Computed values

Formula & Space group & Case & Theory & Result \\
\hline
Cu$_{2}$InGaS$_{4}$ & #82 & - & PET-OMat-S (machine-learned potential) & minimum optical phonon frequency ω$_{min}$ at the Γ point (imaginary modes negative) 68.70 cm⁻¹ \\
Ta$_{3}$Pd$_{2}$ & #139 & (001) biaxial strain, ε = +2% & r2SCAN meta-GGA & minimum optical phonon frequency ω$_{min}$ at the Γ point (imaginary modes negative) 95.70 cm⁻¹ \\
Pb2AlNbO6 & I4/m & - & Hartree-Fock & minimum optical phonon frequency ω$_{min}$ at the Γ point (imaginary modes negative) -78.92 cm⁻¹ \\
CuAlSe$_{2}$ (copper aluminum selenide) & #6 & at a pressure of 0.5 GPa & r2SCAN+D3(BJ) & minimum optical phonon frequency ω$_{min}$ at the Γ point (imaginary modes negative) 53.76 cm⁻¹ \\
TiTaW2Si2 & Fmm2 & - & MACE-MPA-0 (machine-learned potential) & minimum optical phonon frequency ω$_{min}$ at the Γ point (imaginary modes negative) 99.29 cm⁻¹ \\
TaIrCo & #194 & - & MACE-MPA-0 (machine-learned potential) & minimum optical phonon frequency ω$_{min}$ at the Γ point (imaginary modes negative) 100.3 cm⁻¹ \\
Bi$_{2}$OS$_{2}$ & #36 & - & r2SCAN meta-GGA & minimum optical phonon frequency ω$_{min}$ at the Γ point (imaginary modes negative) 38.45 cm⁻¹; orientation-averaged phonon thermal conductivity at room temperature 1.284 W m⁻¹ K⁻¹; orientation-averaged phonon thermal conductivity at room temperature for isotopically pure material 1.284 W m⁻¹ K⁻¹ \\
YSc$_{2}$Al$_{6}$ & #191 & - & MACE-MPA-0 (machine-learned potential) & minimum optical phonon frequency ω$_{min}$ at the Γ point (imaginary modes negative) 144.9 cm⁻¹ \\
Ru$_{5}$Ga & #65 & - & HSE06 hybrid DFT & minimum optical phonon frequency ω$_{min}$ at the Γ point (imaginary modes negative) 56.84 cm⁻¹ \\
Hg4Mg3Se2Te5 & R3m & - & GGA-PBEsol & minimum optical phonon frequency ω$_{min}$ at the Γ point (imaginary modes negative) 13.21 cm⁻¹ \\
chalcopyrite cadmium tin diarsenide & - & - & PET-OMat-S (machine-learned potential) & minimum optical phonon frequency ω$_{min}$ at the Γ point (imaginary modes negative) 32.15 cm⁻¹ \\
Ca2N2S & C2/c & +1.6% uniaxial strain along [010] & SevenNet-l3i5 (machine-learned potential) & minimum optical phonon frequency ω$_{min}$ at the Γ point (imaginary modes negative) 114.9 cm⁻¹ \\
InAg$_{2}$Sb & #47 & - & GGA-PBEsol & minimum optical phonon frequency ω$_{min}$ at the Γ point (imaginary modes negative) -40.53 cm⁻¹ \\
In$_{2}$Ga$_{2}$As$_{3}$Sb & #156 & at a pressure of 0.5 GPa & r2SCAN meta-GGA & minimum optical phonon frequency ω$_{min}$ at the Γ point (imaginary modes negative) 30.07 cm⁻¹ \\
Sr$_{3}$Al & #123 & - & GGA-PBEsol & minimum optical phonon frequency ω$_{min}$ at the Γ point (imaginary modes negative) 56.01 cm⁻¹; phonon-induced electrical resistivity parallel to the basal plane at room temperature 46.31 uOhm cm; phonon-limited resistivity along the c axis at room temperature 45.84 uOhm cm; λ$_{ep}$ 0.375; mean free path of electrons at room temperature 5.585 nm \\
LiAuH2 & R-3m & -3% uniaxial strain along [11-20] & PBEsol+D3 & minimum optical phonon frequency ω$_{min}$ at the Γ point (imaginary modes negative) 264.4 cm⁻¹ \\